We ran r²SCAN with HSE06 band edges on a vacancy on the O sublattice (V_O) in orthorhombic Bi2WO6 (BWO) (Aea2, no. 41) (Wyck. 8b, frac. coords. 0.23 0.25 0.71) (remark: further charges may be stable; By its imaginary polar vibration the perfect crystal would distort at 0 K, and these numbers are for the undistorted form) and found that its transition level above valence band (+2/0) is 2.73 eV and its transition level below conduction band (+2/0) is 0.57 eV.

When N on O's site in RbDyO2 (R-3m) is calculated with r²SCAN with HSE06 band edges (remark: 4f levels left out), the transition level above valence band (0/-1) is 2.43 eV and the transition level below conduction band (0/-1) is 2.65 eV.